Relaxed structures from a DFT study of these cases:
- an O vacancy with added NH near the interface of SiO2 on the polar faces of 4H-SiC (model 3)
- an O vacancy near the interface of SiO2 on the polar faces of 4H-SiC (model 3)

They can include metastable forms and reference structures, such as a clean host or a free molecule. Learned potentials proposed many of the starting structures, and made any amorphous part.

A periodic cell (C91H9NO61Si119, charge -1, net moment 1 μB), relaxed in r2SCAN:
281
Lattice="11.0972 0 0 -0.4268 11.089 0 -0.2774 0.1456 26.3739" pbc="T T T"
C 4.12 4.5 0.597
C 3.271 7.487 0.576
C 0.035 0.055 0.733
C 8.028 0.792 0.66
C 5.026 1.528 0.686
C 1.956 2.187 0.739
C 10.126 3.014 0.715
C 7.13 3.766 0.668
C 1.152 5.223 0.731
C 6.31 6.711 0.746
C 5.506 9.648 0.663
C 9.295 5.968 0.779
C 0.33 8.174 0.777
C 8.507 8.987 0.806
C 2.412 10.412 0.826
Si 3.713 2.755 1.224
Si 9.769 1.266 1.264
Si 6.734 2.029 1.3
Si 0.723 3.5 1.324
Si 8.845 4.244 1.31
Si 5.847 4.984 1.296
Si 2.863 5.742 1.256
Si 8.027 7.206 1.329
Si 5.01 7.943 1.289
Si 4.186 10.886 1.27
Si -0.107 6.457 1.355
Si 2.026 8.659 1.361
Si 10.226 9.448 1.394
Si 7.171 10.187 1.359
Si 1.622 0.546 1.606
C 9.728 1.276 3.187
C 6.725 2.022 3.188
C 3.721 2.761 3.151
C 0.745 3.498 3.216
C 8.853 4.236 3.203
C 5.858 4.981 3.183
C 2.883 5.73 3.167
C -0.099 6.458 3.237
C 8.015 7.216 3.215
C 5.008 7.941 3.185
C 2.038 8.665 3.247
C 7.164 10.163 3.228
C 4.168 10.888 3.184
C 10.175 9.425 3.269
C 1.613 0.543 3.395
Si 6.3 0.298 3.841
Si 8.438 2.509 3.829
Si 5.436 3.256 3.812
Si 2.457 4 3.82
Si 7.575 5.475 3.829
Si 4.582 6.215 3.824
Si 6.723 8.431 3.84
Si 3.344 1.047 3.874
Si 0.31 1.792 3.897
Si 10.564 4.735 3.852
Si 1.608 6.943 3.863
Si 9.725 7.694 3.868
Si 3.742 9.169 3.852
Si 0.767 9.885 3.934
Si 8.879 10.652 3.864
C 6.303 0.293 5.731
C 8.437 2.509 5.726
C 5.443 3.254 5.709
C 2.463 3.996 5.722
C 10.572 4.735 5.744
C 7.578 5.473 5.723
C 4.587 6.214 5.718
C 6.724 8.425 5.732
C 3.741 9.172 5.745
C 3.332 1.043 5.756
C 0.321 1.784 5.774
C 1.61 6.947 5.752
C 9.72 7.69 5.755
C 0.762 9.898 5.803
C 8.871 10.645 5.753
Si 6.724 2.021 6.348
Si 5.867 4.981 6.347
Si 1.615 0.55 6.395
Si 9.714 1.282 6.383
Si 3.744 2.769 6.366
Si 0.758 3.509 6.382
Si 8.863 4.24 6.357
Si 2.887 5.718 6.37
Si -0.098 6.46 6.387
Si 8.011 7.196 6.366
Si 5.015 7.934 6.365
Si 2.041 8.666 6.404
Si 10.145 9.409 6.403
Si 7.159 10.146 6.367
Si 4.175 10.894 6.38
C 6.723 2.018 8.226
C 3.738 2.765 8.244
C 8.87 4.242 8.235
C 5.866 4.98 8.231
C 8.019 7.196 8.248
C 5.011 7.931 8.247
C 7.161 10.136 8.25
C 1.614 0.549 8.278
C 9.719 1.275 8.255
C 0.762 3.507 8.265
C 2.882 5.72 8.253
C -0.094 6.467 8.274
C 2.037 8.669 8.286
C 10.148 9.408 8.285
C 4.17 10.892 8.258
Si 7.16 3.746 8.848
Si 8.004 0.78 8.867
Si 5.013 1.536 8.886
Si 2.042 2.277 8.918
Si 10.146 3.003 8.883
Si 4.15 4.484 8.882
Si 1.18 5.233 8.913
Si 9.299 5.965 8.897
Si 6.31 6.712 8.863
Si 3.308 7.434 8.918
Si 0.332 8.187 8.945
Si 8.448 8.911 8.92
Si 5.449 9.655 8.883
Si 2.465 10.396 8.912
Si 10.576 11.132 8.912
C 7.997 0.771 10.734
C 7.159 3.753 10.713
C 6.317 6.72 10.731
C 5.01 1.54 10.775
C 2.046 2.282 10.817
C 10.143 2.99 10.757
C 4.136 4.487 10.763
C 1.172 5.235 10.801
C 9.312 5.962 10.789
C 3.3 7.429 10.82
C 8.46 8.901 10.829
C 5.447 9.649 10.761
C 2.468 10.398 10.794
C -0.515 11.127 10.795
C 0.34 8.194 10.86
Si 6.734 2.031 11.345
Si 5.861 4.992 11.287
Si 1.617 0.548 11.435
Si 9.7 1.255 11.38
Si 0.738 3.508 11.426
Si 8.868 4.226 11.373
Si 8.021 7.157 11.44
Si 5.022 7.921 11.386
Si 7.157 10.138 11.392
Si 4.177 10.89 11.397
Si 3.756 2.782 11.475
Si 2.863 5.699 11.471
Si -0.086 6.464 11.477
Si 2.054 8.694 11.492
Si 10.161 9.43 11.513
C 5.825 5.019 13.082
C 9.683 1.219 13.219
C 6.753 2.034 13.189
C 8.868 4.212 13.23
C 1.634 0.574 13.292
C 0.707 3.515 13.283
C 5.024 7.896 13.255
C 7.143 10.113 13.262
C 4.199 10.892 13.272
C 3.79 2.795 13.442
C 2.849 5.683 13.414
C -0.071 6.471 13.391
C 8.02 7.11 13.359
C 2.084 8.722 13.421
C 10.17 9.444 13.473
Si 6.324 0.338 13.798
Si 4.6 6.162 13.85
Si 6.736 8.358 13.843
Si 3.358 1.032 13.913
Si 0.252 1.767 13.896
Si 8.464 2.481 13.852
Si 5.618 3.36 13.904
Si 10.513 4.733 13.931
Si 7.481 5.291 13.893
Si 1.644 6.997 14.028
Si 9.717 7.676 14.016
Si 3.853 9.173 13.963
Si 8.807 10.655 13.978
Si 2.367 3.919 14.059
Si 0.823 10.008 14.076
H 8.468 2.43 15.319
C 6.736 4.164 15.256
O 6.409 0.51 15.419
O 3.434 0.859 15.533
N 0.018 1.784 15.501
O 4.743 6.01 15.477
H 9.689 7.654 15.498
O 6.691 8.232 15.468
O 10.197 4.872 15.553
O 4.229 9.152 15.594
O 8.446 10.662 15.608
O 2.052 3.696 15.683
O 1.776 7.208 15.665
O 1.061 10.233 15.719
H 6.956 3.968 16.295
Si 7.118 11.088 16.448
Si 0.974 2.629 16.502
Si 5.545 8.746 16.494
Si 2.385 0.228 16.596
Si 10.521 4.894 17.133
Si 4.644 6.075 17.079
Si 1.827 6.801 17.228
O 6.327 9.926 17.291
O 1.795 1.524 17.391
O 7.897 1.181 17.474
O 3.121 5.901 17.534
O 0.507 5.997 17.514
O 5.18 7.548 17.52
O 0.088 3.503 17.579
O 5.443 4.896 17.823
O 2.718 10.552 17.808
O 9.304 5.471 18.063
O 1.815 7.91 18.413
Si 7.578 1.676 18.949
O 7 3.185 18.974
Si 5.698 4.117 19.206
Si 2.575 10.547 19.412
Si 9.629 6.279 19.453
O 10.495 7.672 19.451
O 6.51 0.697 19.7
O 4.452 3.19 19.659
Si 0.9 8.249 19.715
O 8.968 1.636 19.784
O 3.823 9.62 19.919
O 1.149 9.858 19.855
O 8.184 6.692 20.037
O 3.072 0.937 20.09
O 5.992 5.217 20.356
O 10.432 5.198 20.381
O 5.878 7.879 20.511
Si 3.84 2.184 20.779
Si 6.771 6.563 20.791
Si 4.77 8.941 21.033
O 1.361 7.639 21.164
Si 6.268 0.61 21.309
Si 9.037 1.705 21.387
O 5.025 1.56 21.699
O 2.909 3.044 21.78
O 9.399 3.2 21.84
Si 10.35 4.502 21.83
O 5.57 10.166 21.758
O 10.121 0.675 21.995
O 7.599 1.232 21.996
O 3.819 8.124 22.048
O 2.78 5.699 22.093
Si 2.465 7.281 22.288
O 7.096 6.404 22.379
O 0.68 4.139 22.469
Si 2.283 4.256 22.633
O 9.637 5.566 22.797
O 8.738 9.646 23.246
Si 8.246 6.01 23.432
Si 9.499 11.068 23.431
O 2.015 7.599 23.855
O -0.128 11.025 24.101
O 2.695 4.201 24.217
O 8.665 7.29 24.31
Si 8.056 8.752 24.412
O 9.032 0.837 24.461
O 7.752 4.93 24.501
O 6.449 8.628 24.51
O 5.271 4.125 24.603
O 7.149 2.439 24.655
O 3.958 9.118 24.678
O 5.957 11.113 24.658
O 4.084 6.411 24.75
Si 3.168 7.735 25.04
Si 3.914 4.828 25.105
Si 7.593 0.998 25.182
Si 6.752 3.882 25.191
Si 5.383 9.682 25.182
Si 0.82 0.394 25.551
O 1.361 1.968 25.691
O 8.537 9.45 25.781
O 1.743 10.549 25.774
H 4.757 1.657 25.961
H 9.882 3.184 25.991
H 0.823 5.362 26.006
H 6.05 6.854 26.025
H 9.054 6.127 26.064
H 0.052 8.331 26.053

A periodic cell (C91H9NO61Si119, charge +2), relaxed in r2SCAN:
281
Lattice="11.0972 0 0 -0.4268 11.089 0 -0.2774 0.1456 26.3739" pbc="T T T"
C 4.122 4.49 0.606
C 3.273 7.474 0.593
C 0.037 0.041 0.741
C 8.03 0.778 0.666
C 5.028 1.514 0.695
C 1.96 2.172 0.748
C 10.129 2.999 0.724
C 7.131 3.753 0.674
C 1.155 5.208 0.743
C 5.507 9.635 0.675
C 9.298 5.952 0.789
C 6.312 6.698 0.757
C 0.332 8.158 0.788
C 8.508 8.974 0.816
C 2.411 10.397 0.835
Si 3.716 2.742 1.224
Si 9.771 1.249 1.26
Si 6.737 2.015 1.299
Si 0.726 3.484 1.326
Si 8.847 4.228 1.31
Si 5.849 4.971 1.297
Si 2.865 5.729 1.261
Si 8.03 7.191 1.33
Si 5.012 7.929 1.292
Si 4.187 10.872 1.27
Si -0.104 6.441 1.358
Si 2.028 8.644 1.367
Si 10.229 9.433 1.394
Si 7.172 10.173 1.36
Si 1.624 0.531 1.61
C 9.732 1.258 3.198
C 6.729 2.005 3.197
C 3.726 2.745 3.163
C 0.75 3.481 3.229
C 8.857 4.218 3.215
C 5.861 4.964 3.196
C 2.887 5.712 3.182
C 8.02 7.198 3.226
C 5.013 7.923 3.199
C 7.168 10.145 3.24
C 4.171 10.871 3.195
C -0.094 6.439 3.251
C 2.042 8.647 3.262
C 10.18 9.406 3.281
C 1.617 0.526 3.407
Si 6.304 0.281 3.836
Si 8.442 2.49 3.825
Si 5.439 3.238 3.809
Si 2.462 3.982 3.82
Si 7.58 5.456 3.827
Si 4.586 6.197 3.825
Si 6.728 8.412 3.837
Si 3.747 9.151 3.85
Si 3.349 1.031 3.871
Si 0.314 1.774 3.894
Si 10.568 4.716 3.851
Si 1.613 6.924 3.864
Si 9.73 7.674 3.867
Si 0.771 9.867 3.932
Si 8.883 10.634 3.859
C 6.31 0.273 5.741
C 8.443 2.489 5.739
C 5.448 3.234 5.723
C 2.468 3.975 5.74
C 7.584 5.45 5.738
C 4.591 6.192 5.737
C 6.73 8.401 5.742
C 3.34 1.024 5.769
C 0.328 1.764 5.787
C 10.579 4.713 5.761
C 1.617 6.925 5.769
C 9.728 7.665 5.771
C 3.749 9.152 5.757
C 0.77 9.878 5.815
C 8.877 10.623 5.764
Si 6.729 2.001 6.338
Si 8.87 4.218 6.35
Si 5.872 4.96 6.343
Si 1.624 0.53 6.384
Si 9.72 1.26 6.37
Si 3.75 2.749 6.362
Si 0.765 3.488 6.376
Si 2.891 5.695 6.373
Si -0.087 6.435 6.385
Si 8.017 7.173 6.359
Si 5.022 7.912 6.361
Si 2.05 8.645 6.395
Si 10.152 9.385 6.392
Si 7.164 10.122 6.354
Si 4.183 10.873 6.37
C 6.73 1.997 8.239
C 5.872 4.958 8.247
C 1.627 0.527 8.294
C 9.726 1.25 8.268
C 3.745 2.744 8.266
C 0.771 3.48 8.289
C 8.881 4.219 8.255
C 2.885 5.691 8.286
C -0.078 6.436 8.302
C 8.026 7.17 8.26
C 5.02 7.905 8.261
C 2.049 8.644 8.296
C 10.157 9.38 8.293
C 7.167 10.109 8.255
C 4.181 10.87 8.268
Si 8.006 0.749 8.839
Si 7.163 3.729 8.837
Si 5.021 1.512 8.872
Si 2.053 2.254 8.911
Si 10.157 2.978 8.865
Si 4.163 4.463 8.889
Si 1.188 5.196 8.93
Si 9.308 5.948 8.888
Si 6.318 6.688 8.864
Si 3.319 7.409 8.914
Si 0.346 8.162 8.933
Si 8.453 8.884 8.905
Si 5.456 9.628 8.874
Si 2.481 10.368 8.894
Si -0.511 11.102 8.883
C 7.997 0.736 10.728
C 7.169 3.736 10.724
C 5.018 1.517 10.788
C 10.15 2.953 10.786
C 4.154 4.466 10.793
C 9.328 5.949 10.803
C 6.327 6.697 10.752
C 3.311 7.401 10.832
C 8.466 8.873 10.833
C 5.454 9.624 10.77
C 2.491 10.366 10.797
C -0.499 11.093 10.796
C 2.061 2.252 10.859
C 1.177 5.179 10.891
C 0.357 8.169 10.863
Si 9.698 1.199 11.29
Si 6.74 2.008 11.293
Si 8.877 4.226 11.325
Si 5.873 4.981 11.312
Si 1.648 0.498 11.381
Si 0.739 3.439 11.431
Si 8.025 7.135 11.446
Si 5.032 7.898 11.392
Si 7.159 10.098 11.379
Si 4.195 10.865 11.393
Si 3.785 2.767 11.483
Si 2.892 5.683 11.489
Si -0.077 6.455 11.487
Si 2.072 8.662 11.48
Si 10.163 9.387 11.486
C 5.847 5.009 13.127
C 9.674 1.154 13.214
C 6.783 2.014 13.179
C 8.899 4.209 13.225
C 1.676 0.516 13.276
C 5.041 7.891 13.272
C 7.144 10.084 13.265
C 4.219 10.887 13.282
C 2.893 5.707 13.436
C -0.056 6.508 13.397
C 8.037 7.084 13.386
C 2.11 8.707 13.418
C 10.168 9.43 13.449
Si 8.486 2.484 13.526
C 3.84 2.78 13.477
C 0.745 3.581 13.581
Si 0.273 1.56 13.678
Si 6.345 0.306 13.807
Si 3.406 1.019 13.937
Si 5.672 3.352 13.935
Si 7.494 5.277 13.93
Si 4.637 6.179 13.895
Si 6.743 8.331 13.865
Si 10.484 4.846 13.978
Si 9.72 7.683 14.035
Si 3.877 9.167 13.982
Si 0.819 9.922 14.039
Si 8.778 10.571 13.98
Si 2.537 3.997 14.115
Si 1.664 7.005 14.059
N 0.21 2.708 14.849
C 6.878 4.04 15.32
O 6.457 0.557 15.411
O 4.767 6.019 15.519
H 9.708 7.719 15.514
O 6.716 8.254 15.488
O 3.388 0.823 15.55
O 10.061 5.064 15.55
O 4.253 9.185 15.608
O 8.495 10.752 15.604
H 7.635 3.326 15.692
O 1.757 7.245 15.683
O 0.95 10.217 15.665
O 2.296 3.827 15.77
H 6.432 4.447 16.218
Si 1.045 2.911 16.354
Si 2.27 0.197 16.545
Si 5.573 8.78 16.519
Si 7.145 11.139 16.476
O 1.361 1.472 16.977
Si 10.426 5.026 17.133
Si 4.632 6.134 17.132
Si 1.799 6.874 17.271
O 6.363 9.969 17.289
O -0.018 3.558 17.381
O 7.938 1.258 17.453
O 0.513 5.998 17.515
O 5.192 7.602 17.542
O 3.106 5.999 17.569
O 2.519 10.683 17.847
O 5.418 4.945 17.855
O 9.241 5.568 18.074
O 1.731 7.993 18.425
O 6.995 3.233 18.949
Si 7.59 1.732 18.957
Si 5.684 4.14 19.238
Si 9.559 6.33 19.513
O 10.439 7.708 19.468
Si 2.488 10.604 19.474
O 4.43 3.201 19.63
O 6.516 0.736 19.66
O 8.98 1.685 19.781
Si 0.834 8.286 19.772
O 3.774 9.689 19.88
O 1.084 9.893 19.925
O 2.986 1.013 20.086
O 8.112 6.737 20.07
O 5.964 5.222 20.395
O 10.375 5.202 20.358
O 5.778 7.875 20.505
Si 3.811 2.228 20.786
Si 6.703 6.592 20.84
Si 4.709 8.985 21.017
O 1.299 7.635 21.186
Si 6.259 0.637 21.279
Si 9.041 1.715 21.397
O 5.002 1.571 21.66
O 5.555 10.192 21.706
O 2.901 3.104 21.777
Si 10.328 4.529 21.834
O 9.419 3.201 21.859
O 10.101 0.656 21.986
O 7.582 1.264 21.967
O 3.728 8.225 22.037
O 2.792 5.748 22.101
Si 2.426 7.315 22.313
O 7.039 6.448 22.42
O 0.673 4.216 22.456
Si 2.275 4.31 22.643
O 9.583 5.606 22.752
O 8.741 9.628 23.254
Si 8.21 6.023 23.447
Si 9.496 11.055 23.432
O 1.993 7.607 23.882
O -0.13 11.026 24.1
O 2.68 4.225 24.223
O 8.65 7.278 24.346
Si 8.054 8.747 24.426
O 9.022 0.827 24.453
O 7.749 4.91 24.494
O 6.446 8.624 24.521
O 5.263 4.121 24.609
O 7.137 2.426 24.662
O 3.95 9.114 24.693
O 5.946 11.106 24.665
O 4.08 6.414 24.761
Si 3.911 4.831 25.11
Si 3.162 7.734 25.056
Si 7.588 0.986 25.182
Si 6.745 3.871 25.191
Si 5.378 9.674 25.189
Si 0.822 0.383 25.551
O 1.367 1.955 25.703
O 8.537 9.448 25.794
O 1.74 10.531 25.785
H 4.758 1.643 25.969
H 9.886 3.17 25.999
H 0.827 5.346 26.017
H 6.051 6.844 26.035
H 9.058 6.111 26.074
H 0.057 8.314 26.063

A periodic cell (C91H9NO61Si119, charge +1, net moment 1 μB), relaxed in r2SCAN:
281
Lattice="11.0972 0 0 -0.4268 11.089 0 -0.2774 0.1456 26.3739" pbc="T T T"
C 4.122 4.489 0.605
C 3.273 7.473 0.59
C 0.037 0.04 0.739
C 8.03 0.777 0.665
C 5.028 1.514 0.695
C 1.96 2.172 0.747
C 10.13 2.999 0.724
C 7.132 3.753 0.674
C 1.156 5.207 0.743
C 5.508 9.634 0.674
C 9.299 5.951 0.788
C 6.313 6.697 0.755
C 0.333 8.157 0.787
C 8.509 8.974 0.815
C 2.412 10.396 0.832
Si 3.717 2.741 1.227
Si 9.771 1.249 1.264
Si 6.737 2.015 1.303
Si 0.727 3.484 1.33
Si 8.848 4.227 1.313
Si 5.85 4.97 1.3
Si 2.866 5.728 1.264
Si 8.031 7.19 1.332
Si 5.013 7.928 1.294
Si 4.188 10.871 1.273
Si -0.104 6.44 1.361
Si 2.028 8.644 1.368
Si 10.23 9.432 1.396
Si 7.173 10.172 1.363
Si 1.625 0.53 1.61
C 9.733 1.257 3.196
C 6.731 2.004 3.197
C 3.727 2.744 3.162
C 0.751 3.479 3.228
C 8.859 4.217 3.213
C 5.863 4.963 3.195
C 2.888 5.711 3.18
C -0.092 6.438 3.249
C 8.022 7.197 3.224
C 5.014 7.921 3.196
C 7.169 10.144 3.238
C 4.173 10.87 3.193
C 2.044 8.646 3.259
C 10.181 9.405 3.279
C 1.619 0.525 3.404
Si 6.306 0.28 3.84
Si 8.444 2.489 3.83
Si 5.441 3.237 3.814
Si 2.463 3.981 3.824
Si 7.582 5.455 3.832
Si 4.588 6.195 3.829
Si 6.73 8.411 3.84
Si 3.35 1.029 3.874
Si 0.316 1.773 3.898
Si 10.57 4.715 3.856
Si 1.615 6.922 3.867
Si 9.732 7.673 3.871
Si 3.749 9.15 3.853
Si 0.773 9.866 3.934
Si 8.885 10.633 3.864
C 6.313 0.272 5.739
C 8.446 2.487 5.737
C 5.451 3.232 5.722
C 2.47 3.973 5.739
C 7.587 5.448 5.737
C 4.594 6.19 5.736
C 6.733 8.4 5.741
C 3.343 1.022 5.766
C 0.33 1.762 5.786
C 10.581 4.711 5.76
C 1.619 6.923 5.767
C 9.731 7.663 5.768
C 3.752 9.15 5.754
C 0.772 9.876 5.812
C 8.88 10.622 5.762
Si 6.733 2 6.347
Si 1.627 0.528 6.389
Si 9.722 1.26 6.379
Si 3.753 2.747 6.369
Si 0.767 3.486 6.384
Si 8.872 4.216 6.359
Si 5.876 4.958 6.351
Si 2.893 5.693 6.378
Si -0.085 6.432 6.392
Si 8.02 7.171 6.365
Si 5.025 7.911 6.365
Si 2.053 8.643 6.398
Si 10.155 9.383 6.396
Si 7.168 10.122 6.361
Si 4.186 10.872 6.375
C 6.734 1.996 8.238
C 5.877 4.955 8.247
C 1.631 0.525 8.289
C 9.73 1.249 8.267
C 3.749 2.742 8.264
C 0.773 3.477 8.289
C 8.884 4.215 8.255
C 2.888 5.689 8.284
C -0.076 6.432 8.3
C 8.03 7.168 8.258
C 5.024 7.904 8.259
C 2.052 8.642 8.291
C 10.16 9.377 8.287
C 7.171 10.109 8.254
C 4.185 10.869 8.265
Si 8.01 0.751 8.854
Si 5.027 1.512 8.883
Si 2.056 2.253 8.918
Si 10.16 2.975 8.884
Si 7.17 3.725 8.853
Si 4.167 4.46 8.893
Si 1.19 5.191 8.937
Si 9.31 5.942 8.899
Si 6.322 6.685 8.868
Si 3.323 7.407 8.916
Si 0.349 8.159 8.934
Si 8.457 8.882 8.909
Si 5.461 9.628 8.878
Si 2.485 10.366 8.896
Si -0.507 11.1 8.888
C 8.002 0.737 10.732
C 7.173 3.735 10.732
C 6.33 6.695 10.749
C 5.027 1.517 10.785
C 10.155 2.95 10.792
C 4.157 4.463 10.79
C 9.328 5.938 10.801
C 3.316 7.399 10.828
C 8.47 8.872 10.829
C 5.459 9.623 10.767
C 2.497 10.362 10.793
C -0.496 11.09 10.782
C 2.064 2.248 10.856
C 1.181 5.174 10.888
C 0.362 8.165 10.857
Si 9.7 1.201 11.324
Si 6.754 2.012 11.338
Si 5.879 4.977 11.317
Si 1.647 0.493 11.375
Si 8.878 4.209 11.375
Si 8.033 7.13 11.446
Si 5.038 7.899 11.391
Si 7.166 10.103 11.382
Si 4.202 10.868 11.392
Si 3.79 2.761 11.483
Si 0.739 3.432 11.455
Si 2.894 5.679 11.486
Si -0.079 6.449 11.481
Si 2.076 8.659 11.478
Si 10.169 9.389 11.48
C 5.846 5.011 13.128
C 9.683 1.138 13.189
C 6.794 2.017 13.186
C 8.901 4.195 13.236
C 1.684 0.506 13.268
C 5.046 7.894 13.267
C 7.148 10.086 13.263
C 4.223 10.885 13.278
C 2.897 5.71 13.428
C -0.056 6.507 13.386
C 8.037 7.086 13.378
C 2.116 8.699 13.418
C 10.175 9.421 13.44
C 3.838 2.78 13.47
C 0.753 3.592 13.564
Si 0.258 1.518 13.675
Si 6.351 0.327 13.802
Si 8.509 2.455 13.822
Si 3.41 1.019 13.925
Si 5.687 3.342 13.932
Si 7.507 5.264 13.925
Si 4.639 6.183 13.89
Si 6.751 8.335 13.857
Si 10.473 4.843 13.964
Si 1.657 6.997 14.049
Si 9.722 7.679 14.021
Si 3.884 9.17 13.978
Si 0.823 9.914 14.027
Si 8.792 10.58 13.963
Si 2.539 3.999 14.101
N 0.253 2.701 14.812
C 6.826 4.099 15.339
O 6.442 0.523 15.418
O 3.394 0.822 15.543
O 4.714 6.069 15.525
H 9.712 7.716 15.501
O 6.716 8.248 15.483
O 10.111 5.079 15.553
O 4.255 9.184 15.609
O 8.507 10.731 15.597
O 1.721 7.219 15.683
O 0.956 10.209 15.659
O 2.3 3.84 15.764
H 7.529 3.438 15.855
H 6.278 4.601 16.114
Si 1.05 2.908 16.326
Si 2.272 0.197 16.529
Si 5.584 8.79 16.512
Si 7.16 11.137 16.457
O 1.364 1.471 16.963
Si 10.441 5.012 17.131
Si 4.617 6.167 17.137
Si 1.779 6.875 17.271
O 6.388 9.966 17.29
O -0.011 3.541 17.368
O 7.943 1.25 17.453
O 0.521 5.976 17.575
O 3.099 6.034 17.602
O 5.199 7.623 17.553
O 2.514 10.689 17.843
O 5.396 4.971 17.865
O 9.246 5.553 18.072
O 1.7 8.02 18.405
Si 7.583 1.733 18.942
O 6.98 3.233 18.938
Si 5.674 4.146 19.227
Si 9.559 6.321 19.502
O 10.426 7.709 19.48
Si 2.48 10.605 19.464
O 4.422 3.204 19.628
O 6.51 0.741 19.658
O 8.966 1.695 19.782
Si 0.823 8.294 19.764
O 3.765 9.686 19.878
O 1.077 9.9 19.93
O 2.984 1.011 20.089
O 8.11 6.722 20.065
O 5.96 5.213 20.401
O 10.372 5.2 20.363
O 5.778 7.872 20.506
Si 3.808 2.23 20.78
Si 6.701 6.584 20.834
Si 4.706 8.984 21.007
O 1.301 7.639 21.176
Si 6.254 0.639 21.272
Si 9.031 1.718 21.394
O 4.999 1.574 21.659
O 5.549 10.193 21.699
O 2.899 3.103 21.776
Si 10.324 4.527 21.834
O 9.411 3.201 21.866
O 10.095 0.66 21.984
O 7.576 1.26 21.969
O 3.73 8.222 22.033
O 2.784 5.747 22.098
Si 2.424 7.317 22.305
O 7.039 6.446 22.415
O 0.67 4.211 22.458
Si 2.272 4.309 22.641
O 9.583 5.602 22.759
O 8.741 9.632 23.253
Si 8.207 6.023 23.444
Si 9.494 11.059 23.43
O 1.994 7.609 23.877
O -0.131 11.032 24.098
O 2.679 4.225 24.221
O 8.649 7.281 24.34
Si 8.053 8.75 24.424
O 9.02 0.829 24.452
O 7.742 4.915 24.494
O 6.446 8.627 24.516
O 5.261 4.119 24.608
O 7.137 2.427 24.661
O 3.951 9.114 24.69
O 5.946 11.107 24.665
O 4.079 6.413 24.756
Si 3.91 4.83 25.11
Si 3.161 7.733 25.054
Si 7.586 0.987 25.184
Si 6.743 3.871 25.193
Si 5.378 9.675 25.189
Si 0.821 0.383 25.552
O 1.368 1.956 25.701
O 8.536 9.449 25.792
O 1.74 10.532 25.781
H 4.759 1.643 25.969
H 9.888 3.169 25.999
H 0.829 5.345 26.017
H 6.052 6.841 26.033
H 9.06 6.11 26.072
H 0.057 8.312 26.062
